DFT results

| compound | theory | remark | result |
|---|---|---|---|
| P21/c SrBiO3(010) on Pm-3m BaSnO3(110) | r²SCAN+rVV10 | - | work of interfacial separation 2.47 J/m^2; closest atomic contact across the interface 2.04 Å; interfacial dipole -0.500 eV |
| B32 LiGa (110) deposited on NaCl-type LiI (100) | r²SCAN+rVV10 | this method failed a lab check: work of separation | work of interfacial separation 0.340 J/m^2 |
| cubic LiBr (100) deposited on B1 KF (100) | r²SCAN+rVV10 | - | work of interfacial separation 0.294 J/m^2; closest atomic contact across the interface 3.02 Å; interfacial dipole 1.45 eV |
| cubic SrF2 (111) deposited on cubic ZnSe (111)A, fit 2 | r²SCAN+rVV10 | - | work of interfacial separation 0.637 J/m^2; closest atomic contact across the interface 2.17 Å; interfacial dipole -0.947 eV |